According to RPBE on r2SCAN+rVV10 geometries, single Sb atom on freestanding pristine monolayer 1T-PtS2 (remark: the same calculation in r2SCAN+rVV10 missed its lab check; may not be converged) has a binding energy (at its deepest site, against the free atom, positive if bound) of 0.27 eV and an energy relative to the free atom (at the transition state for passing through) of 2.57 eV. At the transition-state theory on r2SCAN+rVV10 level, one Xe atom in organosilicate glass (SiCOH) with CH3/Si = 2/3 (Si27C18O45H54 model) (one amorphous cell, at the diffusion path's bottleneck, nearest atom 1.74 Å from its center in the gas-free matrix, minimum penetrant–matrix distance Xe–H 2.88 Å) (remark: not checked against measurements; the glass is a bond-switching model; the top is approximate, as no saddle converged; uncertain by an order of magnitude or more; a real film may be far more permeable) shows a log10 of the permeability in mol/(m s Pa) (that cell's, dilute gas, 25 °C) of -16.9, a log10 of the permeability in mol/(m s Pa) (that cell's, dilute gas, 200 °C) of -15.8 and a log10 of the permeability in mol/(m s Pa) (that cell's, dilute gas, 400 °C) of -15.3. At the DFT-r2SCAN level, ordinary Zn–O bond in the vicinity of the interface of amorphous HfO2 on amorphous InGaZn4O7 (1.9 Å into the amorphous InGaZn4O7 from interface 2, total charge 0, reaction: Zn-O + H2 → Zn-H + H-O) (remark: one path at one site in one model; may include a change elsewhere in the stack; not checked against measurements) shows an energy of the initial state relative to the neutral site alone and H2 in the gas of 0.11 eV, an energy of the transition state relative to the neutral site alone and H2 in the gas of 0.86 eV and an energy of the final state relative to the neutral site alone and H2 in the gas of 0.70 eV. According to r2SCAN+rVV10, the reaction CH3O3S* + H2O → MeSO3H + OH* at a full inhibitor layer of methanesulfonic acid (bound by MeSO3H + OH* → CH3SO3* + H2O; 3.4 per nm²) on a-SiO2 slab with 4.1 surface OH per nm² (surface cell area 1.45 nm²) (remark: one patch of a glass that a learned potential made; the slab has a lower form) has a H-O distance at the transition state (a bond that the reaction forms) of 1.11 Å, a O-Si distance at the transition state (a bond that the reaction forms) of 1.75 Å, a O-H distance at the transition state (a bond that the reaction breaks) of 1.31 Å, a O-Si distance at the transition state (a bond that the reaction breaks) of 1.92 Å, a lower bound on the transition state's imaginary frequency of 143 cm-1 and a zero-point correction to the transition-state energy (relative to the separated reactants) of 0.05 eV. At the r2SCAN+rVV10 level, the etch step (*Si)SiH3 + *Ge-H → *Si + *Ge + SiH4(g) (SiH4 leaving, with a neighbour's H; once the site has reacted with 2 H2) on H-terminated Si0.5Ge0.5(100)-(2×1) with one H per dimer atom (cleaving the 2.35 Å bond of the Si initially bound to H (1.48, 1.48, 1.49 Å) and a second Si (2.35 Å), 1.22 nm² slab cell) (remark: its k-points omit Γ, so the gap may be too wide; may include the relief of strain in an etched pit; one random arrangement of the alloy) shows a highest occupied level of the slab (after the step, with any gaseous product gone, relative to vacuum) of -5.17 eV and a lowest unoccupied level of the slab (after the step, with any gaseous product gone, relative to vacuum) of -4.49 eV. According to r2SCAN-D4//ωB97X-D3(BJ), the gas-phase dissociative electron attachment e⁻ + ZrF(OH) → ZrF⁻ + OH (remark: not checked against measurements; a ground state's spin is unsure) has a thermochemical threshold energy at 0 K of 4.70 eV. According to r2SCAN-D4//ωB97X-D3(BJ), the gas-phase ion-pair formation e⁻ + GeMe3 → GeMe2⁺ + CH3⁻ + e⁻ (remark: not checked against measurements) has a thermochemical threshold energy at 0 K of 9.91 eV. According to DFT-HSE06, polar orthorhombic (Pca21) Hf0.5Zr0.5O2 with Ge on 6.25% of the cation sites and uncompensated vacancies on 1.56% of the O sites (stress-free, one quasi-random Hf15Zr15Ge2O63 cell, single domain, axis 1 the long one and 3 along the polarization as counted from fluorite) (remark: not checked against measurements) has a piezoelectric constant e33 of -1.43 C/m², a piezoelectric constant e31 of -1.96 C/m², a piezoelectric constant e32 of -1.51 C/m², a piezoelectric constant e15 of -0.49 C/m² and a piezoelectric constant e24 of 0.66 C/m².